AgNiCuAl [Pmmm] / WC (remark: doubtful: it includes the strain energy of another functional's geometry) / energy of formation: -0.17 eV per atom
C2NbTa [Cm, monoclinic] / r2SCAN meta-GGA / energy of formation: -0.72 eV per atom
TaW3Ni2 [Cmmm] / optPBE-vdW / energy of formation: 0.01 eV per atom
NbS8Ta2Ti [P2/m, monoclinic] / HSE06+D3(BJ) / energy of formation: -1.33 eV per atom
GaInN2Sc4 [P-6m2, hexagonal] / MACE-MPA-0 (machine-learned potential) / energy of formation: -1.21 eV per atom
AlIr4Mn2Tl [P4/mmm, tetragonal] / r2SCAN meta-GGA (remark: not the ground state) / energy of formation: -0.31 eV per atom
SbAl4PAs4 [R3m] / DFT (PBEsol) / energy of formation: -0.24 eV per atom
AlO3Ti [Pnma, orthorhombic] / SevenNet-0 (machine-learned potential) / energy of formation: -2.85 eV per atom